At the one-shot HSE06 on r2SCAN+rVV10 orbitals and geometries level, an unsupported (100) nanosheet comprising 8 cationic layers of t-Hf$_{0.5}$Zr$_{0.5}$O$_2$ (P42/nmc) (indexed with a = 3.6 Å, b = 3.6 Å, c = 5.2 Å, alternating Hf/Zr layers, coverage of 1 NH$_3$ per 37 Å² surface cell on each side) (remark: not checked against measurements; the bare film is only metastable; it may have no barrier to the lower form; sensitive to the arrangement of H; only metastable) shows an ionization energy shift with respect to the bare film (referenced to the bulk band edge, average of both faces) of -0.89 eV. At the r2SCAN+rVV10 level, an unsupported (101) nanosheet comprising 5 cationic layers of t-ZrO$_2$ (P42/nmc) (3 adsorbed NH$_3$ per face per 45 Å² surface unit cell, indices based on a 3.6 × 3.6 × 5.2 Å unit cell) (remark: not checked against measurements; sensitive to the arrangement of H) shows an ionization energy shift with respect to the bare film (referenced to the bulk band edge, average of both faces) of -2.43 eV. At the HSE06 on r2SCAN+rVV10 geometries level, a freestanding (101)-oriented HfO$_2$ thin film 8 cation layers thick, cut from the ferroelectric orthorhombic Pca2_1 phase (polarization along c, +P face with 1 extra O²⁻ and −P face short of 1 O²⁻, per 36 Å² surface cell) (remark: not checked against measurements; the bare film is only metastable) shows an ionization energy shift with respect to the bare film (referenced to the bulk band edge, average of both faces) of -0.73 eV.